Crystal, Symmetry, Theory, Remark, Electron band mass [m₀]
CsLiS, No. 187, LDA, -, 0.32
Sr4SeTe3, Cmmm, mBJ, doubtful, 0.41
Cu2HgI4, P-42m, GGA-PBEsol, -, 0.22
In2Al5Sb7, No. 160, r²SCAN, doubtful, 0.18
NaLi2BiBr6, R-3, r²SCAN, -, 0.92
Y4Ge2Br3Cl, No. 8, r2SCAN+D3(BJ), doubtful, 0.31
Mg3PBrI2, Pm, r²SCAN, -, 0.28
YAgS2, No. 164, WC, -, 0.55
Ga4C2SSe, No. 82, mBJ, -, 0.34
NaLiPd3O4, No. 44, LDA, doubtful, 1.64
CsCdP, P63/mmc, GAM, -, 0.05
LiMgP, No. 166, SCAN+rVV10, -, 0.32
Mg2AlNbO6, No. 225, r²SCAN, -, 0.35
Pb5SSe2Te2, R-3m, GGA-PBEsol, doubtful, 0.12
K2YInO4, No. 10, MVS, -, 0.37
Zn3Zr2TiN6, C2/m, AM05, -, 0.81
La2SH4, R-3m, HSE, -, 0.58
NaPdO6Br, No. 149, r²SCAN, -, 1.98
Cs3Rb3H3BrCl2, No. 8, r²SCAN, -, 0.51
Ba2SrCa3As6, No. 155, HISS, -, 0.21
RbGaSbH, No. 156, r2SCAN+D3(BJ), -, 0.08
Mg2Pb2SeTe3, P-4m2, GGA-PBEsol, -, 0.63
MgIn2Cl4, No. 12, LDA, -, 0.76
CaZn2O3, No. 186, r2SCAN+D4, -, 0.27